Simulation summary

crystal	symmetry	method	E_mix (ref. Zr3Se4 and Hf3Se4, both C2/m) [meV/atom]
HfZr2Se4	P1	PET-MAD-S 1.6 (machine-learned potential)	-2.918